First-principles data

Sr₂PdPt₅Al₄ in Cmmm by LDA -> E_f -1.03 eV per atom
BaSr2S3 in C2/c by MACE-MPA-0 (machine-learned potential) -> E_f -2.11 eV per atom
LiAlTiSe₄ in I-4 by SCAN -> E_f -1.13 eV per atom
CaAgBr₄ in I4/mcm by SevenNet-l3i5 (machine-learned potential) -> E_f -1.16 eV per atom
Fe₆PtGe in P4/mmm by LDA (remark: doubtful: it includes the strain energy of another functional's geometry) -> E_f -0.06 eV per atom
NaVF₃ in Imma by N12 -> E_f -2.61 eV per atom
Sr₂Ca₂SiGe in Imma by PBEsol -> E_f -0.50 eV per atom
Cd₇Se₃Te₄ in R3m by PBEsol+D3 -> E_f -0.31 eV per atom
Cu2CoSn in F-43m by HSE06 (remark: doubtful: it includes the strain energy of another functional's geometry) -> E_f 0.26 eV per atom
Hg₃Pb₄S₃Se₄ in R3m by PBEsol -> E_f -0.32 eV per atom
SrMnIn₃ in Pm-3m by r2SCAN -> E_f -0.26 eV per atom
Mg2Ga2O5 in P63/mmc by HSE06 (remark: doubtful: it includes the strain energy of another functional's geometry) -> E_f -2.29 eV per atom
SrLuAgSSe₂ in Cmcm by PBEsol -> E_f -1.53 eV per atom
Cu₂CrS₄ in I-42m by TM (remark: doubtful: it includes the strain energy of another functional's geometry) -> E_f -0.37 eV per atom
NbGe₂O₆ in P-31m by MACE-MPA-0 (machine-learned potential) -> E_f -2.02 eV per atom
LiZrPdIn in P-43m by MACE-MPA-0 (machine-learned potential) -> E_f -0.46 eV per atom
Mg₄Pd₃Cu in Cmcm by r2SCAN+D3(BJ)+SOC (remark: doubtful: it includes the strain energy of another functional's geometry) -> E_f -0.56 eV per atom
YSc₃O₆ in R-3 by LDA -> E_f -3.84 eV per atom
CdZn3PbO6 in R3m by SevenNet-l3i5 (machine-learned potential) -> E_f -1.12 eV per atom
TaRh₂Al₅ in Cm by r2SCAN -> E_f -0.52 eV per atom
CaTe₂O₅ in C2/c by r2SCAN (remark: doubtful: it includes the strain energy of another functional's geometry) -> E_f -1.78 eV per atom
PdNbSe in P2₁3 by rSCAN (remark: doubtful: it includes the strain energy of another functional's geometry) -> E_f -0.19 eV per atom
MgAu₂In in Fm-3m by PET-OMat-S (machine-learned potential) -> E_f -0.40 eV per atom
AlBiSe in P2₁/m by LDA (remark: doubtful: it includes the strain energy of another functional's geometry) -> E_f -0.39 eV per atom